Calculated properties

| formula | system | theory | remark | Si 2p binding energy shift with respect to the same atom without the defect [eV] |
|---|---|---|---|---|
| SiO2 on Si(001) (model 2) | Si atom (bonded to 1 H at 1.50 Å, 2 O at 1.64 Å and 1 Si at 2.28 Å; bonded to the added H; 0.4 Å into the amorphous SiO2 from the interface) at interstitial H (charge 0; spin moment 1 μB; 0.1 Å into the Si from the interface) in a stack | HSE06 ΔSCF | atoms' shifts narrowly missed their lab check; one small model of the interface; the mean of any spin-split line; the frozen core made Si's shifts 12% too large in test molecules | -0.08 |